InGaAl₂Sb₄ [P-42m, no. 111]
functional: r²SCAN
density: 4.913 g/cc
mean nearest-neighbor separation: 2.694 Å
lattice constant a: 6.265 Å
c lattice constant: 6.247 Å
average nearest-neighbor distance at the 4-coordinate Sb site: 2.711 Å

SrCu₄Ag [F-43m, no. 216], in the unit cell of SrPd₄Ag
functional: HSE
calculated band-gap energy: 0.00 eV

TiIrAgCu [F-43m]
functional: PET-OMAD-S (machine-learned potential)
formation enthalpy: -0.18 eV atom⁻¹

Li₃Au₄Zn [P4/mmm, no. 123]
functional: PET-MAD-S 1.6 (machine-learned potential)
formation enthalpy: -0.47 eV atom⁻¹